WHf2Si2 (P4/mbm), (100) surface, 6.6 Å film by r2SCAN+SOC (remark: doubtful: it includes the strain energy of another functional's geometry) => surface energy per unit area 2.79 J m⁻²
TlPbRbBr6 (P312), (11-20) surface, 11.3 Å film by GGA-PBEsol => surface energy per unit area 0.10 J m⁻²
Zn6Ir2Mg (R-3m), (11-20) surface, 7.3 Å film by PET-OMat-S (machine-learned potential) => surface energy per unit area 0.95 J m⁻²
Nb2MnSi2 (P4/mbm), (100) surface, 6.3 Å film by HSE06 (remark: not the ground state; doubtful: it includes the strain energy of another functional's geometry) => surface energy per unit area 2.70 J m⁻²